[DFT (r2SCAN)] rhombohedral La₃Ni₂Pt₇ (R3̄m): shortest Ni–Pt bond length = 2.55 Å, closest Pt–Pt contact distance = 2.71 Å, shortest La–Ni bond length = 3.14 Å, shortest La–Pt bond length = 3.14 Å
[DFT (r2SCAN)] orthorhombic La₂Cu₃ (Cmcm): μ_0M_s = 0.027 T, spin polarization at the Fermi level = -10 %
[DFT (r2SCAN)] monoclinic CsAu(NH₃) (C2/c): r2SCAN-calculated gap in the absence of spin-orbit effects = 1.09 eV
[r²SCAN+rVV10] orthorhombic Fr₅NbO₄F₂ (Amm2): hole effective mass along a = 1.5 mₑ, hole effective mass along the b axis = 32 mₑ, hole effective mass along the c axis = 48 mₑ
[r²SCAN+rVV10] Hg3(SeO4)(TeO3)2 (P21): average partial charge on mercury by Bader partitioning = 1.18 e, average partial charge on tellurium by Bader partitioning = 2.41 e, average partial charge on selenium by Bader partitioning = 2.93 e, average partial charge on oxygen by Bader partitioning = -1.13 e
[DFT (r2SCAN)] tetragonal Ca₂TaIr₄Ga₃ (P4̄m2): R at λ = 450 nm = 44 %, R at λ = 550 nm = 49 %, R at λ = 633 nm = 57 %, R at λ = 650 nm = 57 %
[DFT (r2SCAN)] Ce3Am2O10 (C2/m): Am spin moment magnitude (with SOC) = 4.43 Bohr magnetons
[DFT (r2SCAN)] hexagonal ScZnAl (P6₃/mmc): R at λ = 450 nm = 39 %, R at λ = 550 nm = 46 %, R at λ = 633 nm = 51 %, R at λ = 650 nm = 52 %
[DFT (r2SCAN)] tetragonal Sc₆InSn (P4/mmm), 119Sn Mössbauer spectrum: tin isomer shift referenced to SnO₂ or CaSnO₃ = 1.58 mm/s, quadrupole splitting ΔEQ of Sn = 0.04 mm/s, Sn-site Vzz = -0.48 ×10²¹ V/m², electric field gradient asymmetry η at the tin nucleus = 0.00
[r²SCAN+U] monoclinic CuP₂O₆ (C2/c): Neel temperature = 0.91 K, MFA critical temperature Tc = 1.9 K, Curie-Weiss temperature θCW = -2.2 K, bandwidth of the spin-wave dispersion = 1.1 meV, maximum magnon propagation speed = 0.39 km/s, lowest magnon propagation speed = 0.23 km/s
[DFT (r2SCAN)] orthorhombic Sc₄SeS₃ (Cmmm): C11 = 171 GPa, C12 = 33.8 GPa, C13 = 96.5 GPa, C22 = 234 GPa, C23 = 34.4 GPa, C33 = 168 GPa
[DFT (r2SCAN)] orthorhombic LaRh₂Al₅ (Immm): real part ε1 of the complex permittivity for 633 nm light = -3.6, imaginary part of the dielectric constant at a wavelength of 633 nm = 15